[mBEEF] CrRh8 in I4/mmm, (100) surface, 8.0 Å film: D(E) averaged from about 0.2 eV below to about 0.2 eV above EF = 1.130 states/eV per atom
[optB88-vdW] Sc4Zn3Si in R-3m, no. 166: D(E) averaged from about 0.4 eV below to about 0.4 eV above EF = 0.697 states/eV per atom
[r2SCAN+rVV10] NiAu2 in I4/mmm, no. 139, palladium replacing gold (PdAu), 1 in 18 (remark: doubtful: it includes the strain energy of another functional's geometry): substitution energy = -0.28 eV
[r2SCAN] CdO in Fm-3m, no. 225, neutral cadmium vacancy (VCd), 32-atom cell, O-rich: defect formation energy = 2.07 eV
[PET-OMAD-S (machine-learned potential)] Sc2GeTe in R3m, no. 160 (remark: without LO-TO splitting): maximum zone-center phonon frequency (no LO-TO splitting) = 260 cm-1
[r2SCAN] FeCo4Ni4 in I4/mmm: lattice constant a = 7.386 Å, cell parameter along the c axis = 3.543 Å, crystallographic density Dx = 9.044 g/cm³, average distance from each atom to its closest neighbor = 2.448 Å, minimum distance between any two atoms = 2.445 Å
[PBEsol] Pt3AuZn4 in P4/mmm, no. 123: average volume per atom = 14.3 Å3/atom
[HISS] NaVF4 in P2_1/c, no. 14: net magnetic moment μ = 0.33 Bohr magnetons per atom
[HSE06] Ti4Al3, (0001) film, about 11 Å thick: electron work function = 4.31 eV
[r2SCAN] Ta2Co6B in Fm-3m, no. 225, nitrogen replacing boron (NB), 1 in 4: D(E) averaged from about 0.4 eV below to about 0.4 eV above EF = 0.494 states/eV per atom, total spin magnetic moment of the cell = 0.067 μB, max. atomic spin moment ms = 0.616 μB
[HSE06] La2ScPd4Sb3 in P-4m2: bulk modulus = 93 GPa
[PBEsol] ordered Cd0.4Hg0.2Zn0.4S in Cm, no. 8: average volume per atom = 22.4 Å3/atom
[HISS] LuSbI6 in C2, no. 5, ultrathin sheet, 1 layer: computed lowest direct band-gap energy E_dir = 3.674 eV
[r2SCAN] (100) Hf2TiIrO8 surface in Cmm2, no. 35, 10.0 Å film: average distance from each atom to its closest neighbor = 1.948 Å, film thickness (nucleus to nucleus) = 9.253 Å, minimum distance between any two atoms = 1.790 Å
[MGGAC] (100) Cu2HgSiS4 surface in I-42m, no. 121, 5.4 Å film: IP = 6.06 eV
[PBEsol] (110) NbMoPt4 surface in Pmmm, no. 47, 6.8 Å film: D(E) averaged from about 0.2 eV below to about 0.2 eV above EF = 0.754 states/eV per atom